Computed values

Within DFT-r2SCAN, a Sn atom occupying an As lattice site (Sn_{As}) in CuAu-ordered GaAlAs₂ (ordered alloy) is found to have a nearest-neighbour distance d_NN of Sn (neighbour: Al), charge 0 of 2.58 Å and a Δr(Sn) from the lattice site, q = 0 of 0.07 Å.
Within ωB97M-V//ωB97X-D3(BJ), the gas-phase abstraction SiH2I2 + Cl → SiHI2 + HCl is found to have a H(products) − H(reactants) at 298 K of -64.5 kJ/mol, a reaction Gibbs energy Δ_rG at 100 °C and 1 bar of -76.0 kJ/mol, a reaction Gibbs energy Δ_rG at 200 °C and 1 bar of -79.1 kJ/mol, a reaction Gibbs energy Δ_rG at 300 °C and 1 bar of -82.0 kJ/mol and a reaction Gibbs energy Δ_rG at 400 °C and 1 bar of -84.9 kJ/mol.